[DD-PBE0 on HSE06 geometries] baddeleyite (zirconia), (Ge_Zr–Ga_Zr) defect complex, charge 0, spin 1/2, about C1 symmetry, nucleus: Zr with 7 O at 2.09 to 2.25 Å, 3.36 Å from the atom with the most spin (remark: a lower, rearranged state exists; the isotropic part lacks core polarization): ⁹¹Zr anisotropic hyperfine coupling constant b (A∥ = a + 2b) = 0.21 MHz
[DD-PBE0 on HSE06 geometries] HfZrO4 in Pc, Cr on Hf's site, polar orthorhombic phase, Hf and Zr in alternate (001) planes, charge 0, spin 1, about C1 symmetry, nucleus: Zr with 7 O at 2.04 to 2.33 Å, 3.34 Å from the atom with the most spin (remark: hardly checked against measurements for such a metal; the isotropic part lacks core polarization): ⁹¹Zr anisotropic hyperfine coupling constant b (A∥ = a + 2b) = -0.54 MHz